DFT results

According to r²SCAN+rVV10, a surface Co atom (bonded to H and 9 Co; level with the adsorbate-free surface's top heavy atom; one of 2 alike) beside reacted SiH3Cl (split into ClH2Si (on Co) and H (on Co)) on bare Co(0001) (coverage 1.19 per nm²) (remark: other products may be lower) has a bond length Co-H of 1.76 Å, a shortest bond length Co-Co of 2.41 Å and a longest bond length Co-Co of 2.47 Å.